At the DFT-r2SCAN level, a neutral missing Ta atom (site 3 of 3) in tetragonal Ta3Mo2Cr3N4 in No. 99 (48-atom cell, from the pure elements) (remark: doubtful) shows an energy of formation of 3.44 eV.
At the DFT-PBEsol level, a tetragonal Rb4IrO4(100) slab in No. 87 (16.3 Å film) (remark: not the ground state) shows a theoretical band-gap energy of 0.00 eV.
According to DFT-r2SCAN, Ga on the B site (site 2 of 3) in monoclinic AlB5N6 in No. 5 (1 in 20) has a substitution energy E_sub of 2.46 eV.
At the HSEsol+SOC level, a tetragonal HfGeSe(100) slab in No. 129 (7.4 Å film) shows a theoretical minimum vertical band gap of 0.169 eV.
According to DFT-HSE06, a (010)-oriented film of Ir2MnTe6 (about 8 Å thick (on the ordered crystal's own axes), with Nb for the outermost Ir) has a net spin moment of 0.50 μB per atom.
According to DFT-PBEsol, an orthorhombic TaAu5(010) slab in No. 38 (4.2 Å film) has a surface energy per unit area of 1.44 J/m2.
According to HLE17, a tetragonal TiAgAl2(100) slab in No. 119 (9.7 Å film) has a vacuum work function of 4.48 eV.
According to HISS, an orthorhombic La3InGe(110) slab in No. 69 (11.6 Å film) has a DOS within ~0.2 eV of EF of 0.702 states/eV per atom.
At the DFT-r2SCAN level, Pt on the Hf site in c-hafnium(IV) nitride (1 in 12) shows an average distance from the dopant site to its 8 nearest neighbors of 2.349 angstrom and a relative change in volume per atom of 3.738 %.
At the PBEsol+SOC level, Sn on the Mg site in cubic MgScCu2 in No. 225 (1 in 8) shows a DOS within ~0.4 eV of EF of 0.569 states/eV per atom.
According to DFT-HSE06, a tetragonal NaBTiO4(100) slab in No. 82 (12.3 Å film) has a theoretical minimum vertical band gap of 2.387 eV.
At the DFT-r2SCAN level, Nb on the Pb site in orthorhombic lead dioxide (PbO2) in No. 62 (1 in 8) shows a lattice parameter a of 7.981 angstrom, a b-axis lattice constant of 3.572 angstrom, a c of 5.663 angstrom, an average distance from the dopant site to its 7 nearest neighbors of 2.106 angstrom and a relative change in volume per atom of 0.270 %.
At the AM05 level, hexagonal YPdZn in No. 189 shows a DOS within ~0.4 eV of EF of 0.660 states/eV per atom.
At the HISS level, monoclinic Li3AcAsP in No. 12 (remark: doubtful) shows an electron band mass of 0.34 m_0.
At the DFT-HSE06 level, a neutral missing Ca atom in cubic CaRhCu4 in No. 216 (24-atom cell) shows a DOS within ~0.4 eV of EF of 0.292 states/eV per atom.
At the PET-MAD-S 1.6 (machine-learned potential) level, a neutral Ru vacancy (6-fold site) in Hf4Ru7Si6 in Im-3m (34-atom cell, from the pure elements) shows an energy of formation of 4.36 eV.
According to DFT-HSE06, a (10-10)-oriented film of Rb2LiCrI6 (about 14 Å thick (on the ordered crystal's own axes)) has a net spin moment of 0.30 μB per atom.
According to DFT-PBEsol, a neutral Mn vacancy in Mn2SnF6 in P-31m (27-atom cell, from the pure elements) has an energy of formation of 1.37 eV.
According to DFT-PBEsol, tetragonal Cs2NaErF6 in No. 139 (remark: not the ground state) has a lattice parameter a of 6.361 angstrom and a c of 8.988 angstrom.
According to BEEF-vdW, a neutral O interstitial defect in tetragonal V4PdS8 in No. 119 (26-atom cell, from the pure elements) (remark: doubtful: it includes the strain energy of another functional's geometry) has an energy of formation of -0.77 eV.
According to DFT-PBEsol, a monoclinic Fe8Al2Si(001) slab in No. 12 (15.8 Å film) has a surface energy per unit area of 2.78 J/m2.
At the DFT-HSE06 level, an orthorhombic Pd2PtSn2(100) slab in No. 36 (4.3 Å film) shows a vacuum work function of 4.59 eV.
At the DFT-HSE06 level, orthorhombic vanadium oxydifluoride (VOF2) in No. 34 (remark: doubtful) shows a theoretical largest Eg near the Fermi energy of 3.414 eV.
According to DFT-r2SCAN, As on the Se site in trigonal Cd2SnS2Se in No. 156 (1 in 4) has a lattice parameter a of 3.977 angstrom, a c of 9.783 angstrom, an average distance from the dopant site to its 6 nearest neighbors of 2.828 angstrom and a relative change in volume per atom of -1.144 %.